[hybrid DFT (HSE06)] BaLa2SnO6 (No. 14): shortest interatomic distance = 2.036 Å
[DFT (r2SCAN)] In3AsSb2 (C2/m): shortest interatomic distance = 2.481 Å
[hybrid DFT (HSE06)] Ga5AlP4As2 (No. 8): shortest interatomic distance = 2.357 Å
[DFT-PBEsol] IrRh2Co4 (No. 12): shortest interatomic distance = 2.487 Å
[hybrid DFT (HSE06)] MgCd4Se5 (No. 8): shortest interatomic distance = 2.581 Å
[DFT (r2SCAN)] Pt7Ag5 (C2/m): shortest interatomic distance = 2.734 Å
[DFT (r2SCAN)] IrCu (No. 12): shortest interatomic distance = 2.530 Å
[hybrid DFT (HSE06)] Ag2Al2SSe3 (C2): shortest interatomic distance = 2.269 Å
[DFT (r2SCAN)] Ti3MoC4 (No. 12): shortest interatomic distance = 2.144 Å
[DFT-PBEsol] BiTeS (No. 12): shortest interatomic distance = 2.694 Å
[DFT (r2SCAN)] CrFe2Pd8 (No. 12) (remark: not the ground state): shortest interatomic distance = 2.595 Å
[DFT-PBEsol] FePdNi4 (No. 12): shortest interatomic distance = 2.446 Å
[DFT-PBEsol] Au3Ag2In2 (No. 12): shortest interatomic distance = 2.868 Å
[DFT (r2SCAN)] Sc3Te2Se2 (No. 12): shortest interatomic distance = 2.748 Å
[DFT-PBEsol] Na2Li2NpO5 (Cm): shortest interatomic distance = 1.976 Å
[hybrid DFT (HSE06)] La2Se3 (No. 11): shortest interatomic distance = 2.873 Å
[DFT (r2SCAN)] Co2Pt4CuAl (No. 8): shortest interatomic distance = 2.573 Å
[DFT (r2SCAN)] SrSn2Te3 (No. 12): shortest interatomic distance = 3.199 Å
[DFT-PBEsol] AgSn2As3 (Cc): shortest interatomic distance = 2.512 Å
[DFT-PBEsol] MnAu8Cu2 (No. 12): shortest interatomic distance = 2.674 Å
[DFT (r2SCAN)] YScN2 (No. 12): shortest interatomic distance = 2.279 Å
[DFT (r2SCAN)] YPdGe2 (No. 11): shortest interatomic distance = 2.414 Å
[DFT (r2SCAN)] Sr3Zn2Sn4 (C2/m): shortest interatomic distance = 2.737 Å
[DFT (r2SCAN)] Fe2Pt2PdNi2 (No. 12): shortest interatomic distance = 2.551 Å
[DFT (r2SCAN)] InAlSe2 (No. 15): shortest interatomic distance = 2.397 Å
[hybrid DFT (HSE06)] CaLaAgSe3 (No. 11): shortest interatomic distance = 2.656 Å
[DFT (r2SCAN)] MoRuGe4 (No. 11): shortest interatomic distance = 2.529 Å
[DFT (r2SCAN)] Au3CuIn (No. 14): shortest interatomic distance = 2.637 Å
[hybrid DFT (HSE06)] KLiZnO2 (No. 12): shortest interatomic distance = 1.915 Å
[DFT-PBEsol] PtNi3 (No. 12): shortest interatomic distance = 2.477 Å
[hybrid DFT (HSE06)] K2CdSbH (No. 11): shortest interatomic distance = 1.931 Å
[DFT (r2SCAN)] BaAsF (No. 12): shortest interatomic distance = 2.547 Å